Computed values

## GaMe3 adsorbed on bare TiN(111), ending in Ti, coverage 1.08 per nm², intact
vdW-DF2 results
remark: at best metastable, as a reacted form is lower in r2SCAN+rVV10
shortest bond from adsorbate Ga to surface Ti: 2.77 Å